Compound	Space group	Functional	Transverse speed of sound in a polycrystal [km/s]	Elastic Debye temperature [K]
Ca₄PBr₅	C2/m	HSE06 hybrid DFT	2.026	212.4
In3GaSeS3	Pm	HISS+SOC	1.879	210.3
Mo₂Ru₃RhSi₂	I4mm	DFT (PBEsol)	3.864	541.0
Zn5CdS4Te2	Cm	MACE-MPA-0 (machine-learned potential)	2.193	253.6
TiV₂Mn₃	P4/mmm	DFT (PBEsol)	3.780	551.9
ordered Mg₀.₅Cd₀.₅As₂	F222	PET-OMAD-S (machine-learned potential)	1.745	201.1
RbNa₂AgSO	Pmn2₁	DFT (PBEsol)	1.774	205.4
Rb₂Pb₂S₃	C2/m	DFT (PBEsol)	1.199	123.6
BeZnS2	Cm	DFT (PBEsol)	3.685	479.3
NaAgGe₂H₆	Pm	DFT (PBEsol)	1.362	188.2
MgHg₂Be₂ZnS₆	Cm	SevenNet-0 (machine-learned potential)	2.306	280.8
Na₂Ga₂SSe₃	C2	DFT (PBEsol)	1.407	161.7